Calculated properties

When a surface O atom (bonded to N of the adsorbate; 2.0 Å above the adsorbate-free surface's top heavy atom) beside reacted NF3 (split into NO (with O from the slab, with no bond to the surface) and 3 × F (on Ga)) on bare β-Ga2O3 (010) surface (coverage 0.73 per nm²) is calculated with PBEsol ΔSCF on r²SCAN+rVV10 geometries (remark: its lab check passed, but had no case like this; the surface is metastable, as it has a lower form; other products may be lower; less sure, as electrons probably drifted into a level that the hole pulls down), the O 1s binding energy (referenced to the vacuum level of the adsorbate-free surface, calibrated to one measured line) is 540.90 eV and the O 1s chemical shift referenced to the substrate's own O 1s line is 4.48 eV. When zinc at the tin position next to gallium at the tin position in cassiterite (SnO2) (charge -2, spin 1/2, about Cs symmetry) is calculated with DD-PBE0 on HSE06 geometries, the summed spin population Σρ(Ga) is -0.01 electrons, the summed spin population Σρ(O) is 1.02 electrons, the summed spin population Σρ(Sn) is -0.01 electrons and the summed spin population Σρ(Zn) is 0.00 electrons. When CH2C(CH)O adsorbed on Al/Cu-terminated η2-CuAl (001) (b < c < a axis convention) is calculated with r²SCAN+rVV10//rev-vdW-DF2 (remark: the same calculation in rev-vdW-DF2 missed its lab check), the ΔEf (vs. CH4(g), H2O(g), H2(g)) is 2.57 eV. When a Zn atom (bonded to 4 O at 1.93 to 2.10 Å) in amorphous oxide of Ga and Zn in the atomic ratio 1:2 (defect-free, quenched sample 5) is calculated with HSE06 on r²SCAN geometries (remark: such values missed their lab check; a learned potential made the glass), the C_Q (e²qQ/h) of ⁶⁷Zn is 35.7 MHz. When interstitial H near the interface of amorphous Al2O3 on SnO(001) (0.0 Å into the SnO from interface 1, bonded to 1 O at charge +1, bonded to 1 Sn at charge -1) is calculated with r²SCAN+rVV10 (remark: one site in one model; one charge is only metastable; includes a wider rearrangement of the stack; the same calculation in HSE06 missed its lab check), the +1/-1 CTL relative to the SnO VBM is 0.23 eV. When water-induced Ge–Ge bond scission in the Ge(GeH3)(OH)2-GeH3 cluster model of germanium in aqueous solution (6 further explicit waters, in pure water, direct path with no adduct) is calculated with r²SCAN-D4/SMD//B3LYP-D4 (remark: this method missed its lab check; the change with temperature is unreliable; ωB97M-V's barriers for Ge and SiGe are far above those from measured etch rates), the log₁₀(k_TST/s⁻¹) per bond (pure H₂O, 80 °C) is -5.9 and the log₁₀(k_TST/s⁻¹) per bond (pure H₂O, 160 °C) is -4.3. We ran rev-vdW-DF2 on an ordered monolayer of the alkyne C10H18 (R-C≡CH → RCC* + ½ H2, R = octyl) on bare NiAl(110) (4.33 molecules per nm², 1 per cell) (remark: this kind of calculation missed its lab check; such tilts were far too large) and found that its angle between the chain axis and the surface normal is 37 deg. We ran r²SCAN molecular dynamics on the recoil ejection of HfF from the surface of fluorinated monoclinic HfO2(001), with 7.6 bridging F per nm², then modified (O replaced by 2 F: 0.9 per nm²) (kick along the outward normal to the group HfF as a whole with ligands that it shared with its neighbours, which has 5 Hf-O, 1 Hf-F and 1 F-Hf bonds to the surface and whose Hf lies 2.23 Å below the highest atom, 1.06 nm² cell at 0 K, one trajectory after a recoil of 27.05 eV) and found that its change in potential energy ΔU at t = 217.55 fs is 15.07 eV, its change in potential energy ΔU at t = 243.5 fs is 14.75 eV and its change in potential energy ΔU at t = 268.82 fs is 15.95 eV. We ran rev-vdW-DF2 on SiH2I2 adsorbed on bare TiN(111), ending in Ti (coverage 1.08 per nm², reacted: split into SiH (on Ti), H (on Ti) and 2 × I (on Ti), 1 Si-H and 2 I-Si bonds opened) and found that its shortest I(adsorbate)-Ti(surface) bond length is 2.77 Å. When polar Pca2₁ HfO2 with cation-site fractions of 3.12% Mg and 3.12% Mo (stress-free, one quasi-random Hf30MgMoO64 cell, lowest unconstrained path found for polarization reversal in 32 formula units) is calculated with HSE06 on r²SCAN+rVV10 geometries (remark: not checked against measurements), the ferroelectric switching energy barrier is 43.4 meV per formula unit. We ran DFT-r2SCAN on an O atom (bonded to 2 In and 2 Ga; 2.78 Å from the defect) at interstitial H (charge -1; as H on metal; nearest metals Zn at 1.6 Å, In at 2.6 Å, Zn at 2.7 Å, Ga at 3.1 Å and Zn at 3.1 Å) in non-crystalline In–Ga–Zn oxide with [In]:[Ga]:[Zn] = 5:1:6 (remark: not checked against measurements; a learned potential made the glass; usually not the lowest form at this charge; includes a lasting rearrangement of the glass; without the cell's charged background, about 0.2 eV higher per unit of positive charge; with the core hole its sign may differ) and found that its ΔEB(O 1s, initial state) with respect to the pristine-film O average is 0.71 eV and its change in the atom's initial-state O 1s binding energy on introducing the defect is -0.22 eV. When the reaction Al(CH3)3Cl* → Al(CH3)3* + Cl* on Al-terminated D023-ZrAl3(110) is calculated with r²SCAN+rVV10//rev-vdW-DF2 (remark: this method puts whole depositions too far uphill), the reaction energy relative to isolated adsorbed species, without coadsorbate interactions is -0.83 eV. When ZrCp(NMe2)3 adsorbed on bare bixbyite In2O3(111) (coverage 0.56 per nm², intact) is calculated with ωB97M-V//r²SCAN+rVV10 (remark: not checked against measurements), the adsorption energy, negative when adsorption is favourable is -3.04 eV. When molybdenum diffusion via vacancies in AlSc (space group Pm-3m) (on Al's site, paired with a vacancy of Al) is calculated with RPBE on r²SCAN geometries (remark: not checked against measurements), the solute–vacancy binding energy (positive = attractive) is -0.13 eV. When antipolar orthorhombic Pbca HfO2 with 3.12% uncompensated O vacancies on the O sites (clamped to the polar phase's (001) plane at +2% biaxial strain, in its own lowest orientation, Hf32O62 cell) is calculated with r²SCAN+rVV10, the volume per cation site is 33.49 Å³ and the mean biaxial stress (tension positive) is 8.1 GPa. We ran PBE0-D3(BJ) on r²SCAN+rVV10 geometries on the reaction Te-O + H2O → Te-OH + H-O of one molecule with one Te-O bond in amorphous TeO2 (at one 1.86 Å bond picked as typical, with the attacked Te bonded to 4 O, and the leaving O to 2 Te at an angle of 156° to the bond) (remark: not checked against measurements; a learned potential made the glass) and found that its encounter complex energy relative to the infinitely separated molecule and glass is -0.41 eV. When an Al atom (bonded to 3 Cl, and to 3 O of the surface) of intact adsorbed AlCl3 on AlN(0001) surface with 3/4 of the topmost Al atoms terminated by OH and the remaining 1/4 by H2O (coverage 1.00 per nm²) is calculated with PBEsol ΔSCF on r²SCAN+rVV10 geometries (remark: not checked against measurements; the slab has an unscreened polarization field; the surface is metastable, as it has a lower form; a bond of the surface opens), the shift in Al 2p3/2 core ionisation energy relative to aluminum attached to 3 Cl in AlCl3 gas is -3.38 eV. We ran RPBE on C diffusion along the Σ9 (111)/(-1-15)[1-10] asymmetric tilt grain boundary in fcc Cu (remark: the same calculation in r2SCAN missed its lab check; metastable, as the host can rebuild around the defect) and found that its activation enthalpy of diffusion in the [1-10] direction, including any defect formation enthalpy is 0.38 eV, its activation enthalpy of diffusion in the [11-2] direction, including any defect formation enthalpy is 1.45 eV, its activation energy difference relative to bulk diffusion, along the easiest direction is -0.68 eV and its lowest grain-boundary diffusion activation energy relative to bulk, including the segregation energy is -1.16 eV. When an In atom (bonded to 6 O; 3.42 Å from the defect) at an O vacancy (charge +2; the missing O was bonded to 1 In, 1 Ga and 1 Zn; nearest metals In at 2.1 Å, Ga at 2.1 Å, Zn at 2.4 Å, In at 3.2 Å and Ga at 3.3 Å) in amorphous In-Ga-Zn oxide (In:Ga:Zn = 3:1:1) is calculated with DFT-r2SCAN (remark: not checked against measurements; a learned potential made the glass; without the cell's charged background, about 0.2 eV higher per unit of positive charge; with the core hole its sign may differ), the ΔEB(In 1s, initial state) with respect to the pristine-film In average is 0.34 eV and the change in the atom's initial-state In 1s binding energy on introducing the defect is 0.05 eV. When H_i in the interfacial region of HfSiO4 on Si(001) (0.1 Å into the Si from interface 1, the upper (001) face of Si against HfSiO4, bonded to 1 O at charge +1, bonded to 1 Si at charge -1) is calculated with DFT-HSE06 (remark: one site in one model; includes a wider rearrangement of the stack; not converged with the cell's size; its depth differs with its charge; this method missed its lab check; includes rebonding), the configuration-coordinate difference ΔQ between the +1 and -1 charge states is 12.1 amu^½ Å. We ran PBEsol on rescaled r²SCAN geometries on a free-standing 1.18 nm diameter [110] nanowire of Os2Al3 (space group I4/mmm) (35 atoms per repeat, as Al21Os14) (remark: partly reconstructed from the ideal cut; its moments gain little, and may vanish with more k-points) and found that its electronic density of states at the Fermi energy, N(EF) is 0.531 states/(eV atom). When the Mo vacancy on Si-terminated C11b MoSi2(101) (ideal cut, lowest-energy termination) is calculated with DFT-r2SCAN (remark: not checked against measurements; its lowest form is Si vacancy plus Si on Mo's site; a lower path may exist; may depend on the cell's size; may not be converged with the cell's size; uses lower magnetic states in which it wasn't relaxed; this ideal face wouldn't be stable in equilibrium), the imaginary frequency of the transition state across [010] (absolute value) is 3.2 THz. We ran DFT-r2SCAN on hydrogen at an interstitial site next to a palladium substitutional in diamond cubic Si (in its lowest form at each charge) and found that its relaxation volume at charge +1, Fermi level at the top of the valence band is 1.3 Å³, its ΔV_rel (q = +1, EF = EC) is -1.5 Å³, its minimum dE_f/dε over defect orientations for biaxial tensile strain in the (001) plane, q = +1, EF at the VBM is -101 meV/%, its upper bound over defect orientations of the formation energy change per unit tensile biaxial strain in the (001) plane, charge +1, Fermi level at VBM is 36 meV/%, its minimum ∂E_form/∂ε over orientations, uniaxial tension along [110] with lateral relaxation, charge state +1, Fermi level at Ev is -132 meV/% and its maximum strain derivative of the defect formation energy over orientations, uniaxial tension along [110], charge state +1, Fermi level at the VBM is 37 meV/%. We ran HSE06 on r²SCAN geometries on an O atom (bonded to 1 Ga and 2 Zn at 1.78 to 2.31 Å) in non-crystalline In–Ga–Zn oxide with [In]:[Ga]:[Zn] = 1:3:6 (defect-free, quenched sample 6) (remark: such values missed their lab check; a learned potential made the glass; the sign means little, as η is near 1) and found that its nuclear quadrupole coupling constant C_Q of ¹⁷O is 4.52 MHz.